Q: What does r2SCAN meta-GGA give for Ti2GeC MAX phase (No. 194)?
A: The volume is 13.3 Å³ per atom.

Task: estimate the r2SCAN+rVV10 with HSE06 band edges result for titanium nitride (100) [Fm-3m] on a strontium titanate (100) [Pm-3m] substrate (remark: this method failed a lab check: a barrier's change between two metals on one substrate).
Answer: Ec − EF at the interface 0.118 eV and EF − Ev at the interface 3.22 eV

Q: What does r2SCAN+rVV10 with HSE06 band edges give for Fm-3m AgBr(100) on Cmcm Ta3N5(001)?
A: The valence band offset ΔEv (positive if lower in the substrate) is 0.663 eV and the conduction band offset ΔEc (positive if lower in the substrate) is 0.372 eV.

Q: What does r2SCAN+rVV10 with HSE06 band edges give for the cesium tellurium chloride (100) [Fm-3m]/sodium fluoride (100) [Fm-3m] heterojunction?
A: The valence band offset ΔEv (positive if lower in the substrate) is 2.61 eV and the conduction band offset ΔEc (positive if lower in the substrate) is -3.04 eV.

Task: estimate the r2SCAN+rVV10 result for LaCd (100) [Pm-3m] on top of tungsten trioxide (001) [P4/nmm].
Answer: shortest interfacial contact distance 2.46 Å and interface dipole Δ -2.92 eV

Q: What does r2SCAN+rVV10 with HSE06 band edges give for Fm-3m NaBr(100) on I-4 ZnIn2Se4(100)?
A: The valence band offset ΔEv (positive if lower in the substrate) is -0.196 eV and the conduction band offset ΔEc (positive if lower in the substrate) is 3.33 eV.

Task: estimate the HSE06 with spin–orbit coupling result for CdSe/CdSe0.6875Te0.3125 on CdSe(001).
Answer: conduction band offset ΔEc (positive if lower in the first layer) 0.140 eV, valence band offset ΔEv (positive if lower in the second layer) -0.437 eV, calculated band gap Eg of the first layer 1.39 eV and calculated band gap Eg of the second layer 1.09 eV

Task: estimate the r2SCAN+rVV10 with HSE06 band edges result for tantalum (110) [Im-3m] on a copper cadmium germanium selenide (001) [I-42m] substrate (remark: this method failed a lab check: a barrier's change between two metals on one substrate).
Answer: Ec − EF at the interface 0.161 eV and EF − Ev at the interface 0.667 eV